DFT results

HSE06 multiphonon and radiative capture coefficients in Shockley-Read-Hall statistics gives the Ba defect in Ga24In12N36 (layer thickness 10 nm) a log10 of the SRH recombination lifetime of -8.38 s.
VASP (PBE+U) predicts that a film of Ga17In19N36 with zinc impurities (thickness = 250 nm, host doping = 1 × 10¹⁷/cm³) has a log10 of the SRH recombination lifetime of -5.31 s and a power conversion efficiency (PCE) of 16.2 %.
HSE06 multiphonon and radiative capture in SRH statistics gives Hg in 800 nm of Ga21In15N36, doped to 3e17 cm⁻³ a log10 of the SRH recombination lifetime of -5.89 s.
HSE06 multiphonon and radiative capture coefficients in Shockley-Read-Hall statistics gives the Ba defect in Al7Ga14In15N36 (layer thickness 10 nm) a log10 of the SRH recombination lifetime of -8.25 s.